wurtzite GaN (P6₃mc), at 3 GPa by GW (G0W0@PBE) => computed Eg 3.0 eV; vs lab value: GaN (2H, P63mc) at ambient pressure: band gap 3.44 eV (direct)
HfSSe (P3m1) by LDA => cell volume per atom 22 Å^3/atom